Calculations on trigonal TiSn2S6 [P-3m1] (-2.4% (0001) biaxial strain) with PBE+D3(BJ) yield a calculated band gap of 0.30 eV. Calculations on tetragonal CsAgO [I4/mmm] (lattice fixed to that of RbAgO) with PBE+D4 yield a hole mass (harmonic mean over directions) of 1.710 m_e.